| compound | space group | functional | result |
|---|---|---|---|
| Ag2PdCl6 | P-31m, trigonal | r2SCAN+rVV10 | density ρ 4.58 g/cm3; energy relative to competing phases 6 meV/atom; cohesive energy (E_coh) 2.74 eV per atom |
| ScFe6Be6 | Immm, orthorhombic | DFT-r2SCAN | atomic volume 11.0 Å^3/atom |
| Li2AuF5 | I4/mcm, tetragonal | DD-r2SCANH with spin-orbit coupling | minimum direct energy gap less the fundamental gap with the dielectric-dependent hybrid DD-r²SCANH 0.00 eV |
| Ba3FeNb2O9 | P-3m1, trigonal | r2SCAN+U | density ρ 6.37 g/cm3; energy relative to competing phases -26 meV/atom |
| Cs2MnF5 | P4/mmm, tetragonal | r2SCAN+U+rVV10 | computed band gap 2.34 eV |
| Mg4Mn5(AsO4)6 | P2_1/c, monoclinic | DFT-r2SCAN | computed minimum vertical gap between the valence and conduction bands 1.97 eV |
| Sr4FeAlO8 | P4/mmm, tetragonal | DFT-r2SCAN | maximum local moment m_max 2.84 μ_B; magnetization 0.27 T; magnitude of the spin polarisation P at the Fermi energy 83 %; energy change from FM to the most stable non-FM ordering 22.9 meV per magnetic atom |
| Nb3NiB4 | Pmmm, orthorhombic | DFT-PBE | ΔE_f -0.69 eV per atom |
| MgCdFeO4 | C2/c, monoclinic | r2SCAN+U | density ρ 5.22 g/cm3; energy relative to competing phases 41 meV/atom |
| NaLuO2 | I4_1/amd, tetragonal | DFT-HSE06 | computed band gap 5.83 eV |
| hexagonal barium chloride | - | r2SCAN0 | computed band gap 6.89 eV |
| EuAu2 | Imma, orthorhombic | DFT-r2SCAN | atomic volume 23.5 Å^3/atom |
| LiBaBi | Pnma, orthorhombic | DFT-HSE06 | computed minimum vertical gap between the valence and conduction bands 0.92 eV |
| MgZr2N2Cl4 | P-3m1, trigonal | G₀W₀@r2SCAN, before the exciton | computed G₀W₀ quasiparticle gap (excitonic effects neglected) 3.26 eV |
| In2HfCl6 | Fm-3m, cubic | r2SCAN+rVV10 | density ρ 4.26 g/cm3; energy relative to competing phases -52 meV/atom; cohesive energy (E_coh) 3.91 eV per atom |
| PdTeS | P3m1 | r2SCAN+rVV10 | net spin moment 0.00 Bohr magnetons per atom |
| Cu2Al3SbTe4 | I-4m2, tetragonal | DFT-r2SCAN | atomic volume 27.8 Å^3/atom |
| LiAlSi2O6 | I-42d, tetragonal | DFT-HSE06 | computed band gap 7.42 eV |
| Sr2GeTcO6 | P2/c, monoclinic | DFT-r2SCAN | density ρ 6.26 g/cm3; energy relative to competing phases 50 meV/atom; cohesive energy (E_coh) 5.50 eV per atom |
| thionyl chloride (SOCl2) | P-1, triclinic | r2SCAN+rVV10 | net spin moment 0.00 Bohr magnetons per atom |
| β-iron tetraphosphide | - | DFT-r2SCAN | net spin moment 0.00 Bohr magnetons per atom |
| lithium iron(III) oxide (LiFeO2) | Fd-3m, cubic | r2SCAN+U | energy relative to competing phases 28 meV/atom |
| HfNi3 | R-3m, rhombohedral | DFT-r2SCAN | net spin moment 0.00 Bohr magnetons per atom |
| Gd2CdSb4 | P-4m2, tetragonal | DFT-r2SCAN | ΔE_f -0.77 eV per atom |